formula; system; functional; remark; result
(0001)-oriented α-Al₂O₃ with its surface hydroxylated to 15.3 bridging OH per nm²; "Cl atom (in Cl2Si; bonded to Si; accepting an H bond from O; Cl-Si 2.23 Å) of the adsorbed product of the step O-H* + O-SiCl3* → (O)2SiCl2* + HCl (earlier: SiCl4 binds at O-H and loses Cl as HCl), at a coverage of 0.73/nm²"; HSE06 ΔSCF on r²SCAN+rVV10 geometries; "not checked against measurements; the product may have lower forms"; chemical shift ΔEb of the chlorine 2p3/2 binding energy relative to chlorine bonded to silicon in SiCl₄ vapour -4.13 eV
fluorinated monoclinic HfO2(-111), with 18.3 F per nm²; "Cl atom (bonded to Ti; one of 3 alike) of intact adsorbed TiCl4, coverage 0.76 per nm²"; PBEsol ΔSCF on r²SCAN+rVV10 geometries; "not checked against measurements; the surface is metastable, as it has a lower form; partly dissociated, with a bond stretched by over 18%; a bond of the surface opens"; chemical shift ΔEb of the chlorine 2p3/2 binding energy relative to chlorine bonded to titanium in TiCl₄ vapour -1.07 eV
bare Si(111) reconstructed 2×2 with adatoms and rest atoms; "Cl atom (in BCl2; bonded to B; one of 2 alike) of reacted BCl3 (split into BCl2 (on Si) and Cl (on Si)), at a coverage of 0.65/nm²"; PBEsol ΔSCF on r²SCAN+rVV10 geometries; "not checked against measurements; the real surface's full reconstruction is left out; other products may be lower; less sure, as electrons probably drifted into a level that the hole pulls down"; chemical shift ΔEb of the chlorine 2p3/2 binding energy relative to chlorine bonded to boron in BCl₃ vapour -2.28 eV
bare Ir(111); Cl atom (bonded to Si) of intact adsorbed SiCl2, coverage 0.98 per nm²; RPBE ΔSCF on r²SCAN+rVV10 geometries; "not checked against measurements; at best metastable, as a reacted form is lower"; ΔBE(Cl 2p3/2) vs. Cl bonded to Si in SiCl₂(g) (adsorbate-free surface work function Φ added) -1.80 eV
low-cristobalite SiO₂ (101) facet terminated by single silanols at 4.9/nm²; "Cl atom (bonded to W; accepting an H bond from O; one of 2 alike) of intact adsorbed WCl5, at a coverage of 0.61/nm²"; HSE06 ΔSCF on r²SCAN+rVV10 geometries; not checked against measurements; chemical shift ΔEb of the chlorine 2p3/2 binding energy relative to chlorine bonded to hydrogen in HCl vapour -2.97 eV
clean (100) surface of germanium with p(2×2) ordering of buckled dimers; "Cl atom (in Cl3Si; bonded to Si; one of 6 alike) of the adsorbed product of the step Si2Cl6 → SiCl3* + SiCl3* (SiCl3 = trichlorosilyl), at a coverage of 0.78/nm²"; HSE06 ΔSCF on r²SCAN+rVV10 geometries; "not checked against measurements; the product may have lower forms"; chemical shift ΔEb of the chlorine 2p3/2 binding energy relative to chlorine bonded to silicon in Si₂Cl₆ vapour -2.20 eV